Computed values

rutile-type WO2 / r2SCAN / mean density of states in a window of roughly ±0.2 eV centred on EF 0.229 states/eV per atom
fluorite-type CoSi2 / PBEsol / mean density of states in a window of roughly ±0.2 eV centred on EF 0.339 states/eV per atom / avg. Fermi velocity vF 7.559 10⁵ m/s / polycrystalline shear modulus in the Voigt-Reuss-Hill approximation 72.93 GPa / VRH Young's modulus 194.5 GPa / elastic tensor component C11 262.2 GPa / elastic tensor component C12 160.9 GPa; vs experiment: Young's modulus = 160 GPa, C11 = 225 GPa (single crystal, 298 K, ultrasonic), C12 = 138 GPa (single crystal, 298 K, ultrasonic)
KHgI3 (space group No. 221) / r2SCAN / mean density of states in a window of roughly ±0.2 eV centred on EF 0.226 states/eV per atom
WPdGe (space group No. 189) / r²SCAN+rVV10 / mean density of states in a window of roughly ±0.2 eV centred on EF 0.632 states/eV per atom
SnGe (space group Pmna), +0.5% biaxial strain in the (001) plane / rSCAN / mean density of states in a window of roughly ±0.2 eV centred on EF 0.068 states/eV per atom / E_strain 0.406 meV per atom / direction-averaged in-plane stress σip (positive for tension) 0.454 GPa
PdNi7 (space group No. 10), (001)-plane biaxial strain: +1.5% / LDA / mean density of states in a window of roughly ±0.2 eV centred on EF 1.725 states/eV per atom / spin polarisation of the electronic states near the Fermi level -79.33 % / largest atomic spin magnetic moment 0.662 Bohr magnetons
NbReS2Te2 (space group No. 187) / PBEsol / mean density of states in a window of roughly ±0.2 eV centred on EF 1.022 states/eV per atom
PtCd3Se3Te (space group No. 123) / PBEsol (remark: doubtful) / mean density of states in a window of roughly ±0.2 eV centred on EF 0.283 states/eV per atom
EuCdZnP2 (space group P3m1), -1.5% biaxial strain in the (11-20) plane / PBEsol (remark: doubtful) / mean density of states in a window of roughly ±0.2 eV centred on EF 0.326 states/eV per atom / spin polarisation of the electronic states near the Fermi level 84.31 %
NbSiCSn (space group No. 25) / PBE+SOC / mean density of states in a window of roughly ±0.2 eV centred on EF 0.612 states/eV per atom / avg. Fermi velocity vF 3.435 10⁵ m/s
Ag3Bi (space group No. 187) / PBEsol / mean density of states in a window of roughly ±0.2 eV centred on EF 0.361 states/eV per atom / avg. Fermi velocity vF 9.168 10⁵ m/s / relative energy E_rel (reference: Pm-3m structure) 125.9 meV per atom
TaNbC2 (space group P-6m2) / PW91 / mean density of states in a window of roughly ±0.2 eV centred on EF 0.839 states/eV per atom / avg. Fermi velocity vF 3.279 10⁵ m/s
Ti6AlSb (space group No. 187), at a pressure of 7.5 GPa / r2SCAN / mean density of states in a window of roughly ±0.2 eV centred on EF 0.915 states/eV per atom
AuZn4Al5 (space group No. 8), in the unit cell of AuCu4Al5 / SCAN / mean density of states in a window of roughly ±0.2 eV centred on EF 0.339 states/eV per atom
fcc Ir, at a pressure of 10 GPa / PBEsol / mean density of states in a window of roughly ±0.2 eV centred on EF 0.859 states/eV per atom / avg. Fermi velocity vF 8.284 10⁵ m/s
AgSn2As2 (space group No. 166) / LAK / mean density of states in a window of roughly ±0.2 eV centred on EF 0.299 states/eV per atom